Crystal; Symmetry; Method; Calculated smallest direct gap [eV]
Ga5As4Sb; Imm2; MN15; 2.162